At the r2SCAN+rVV10 level, BiCa2I [R-3m] shows an ε_s of 13.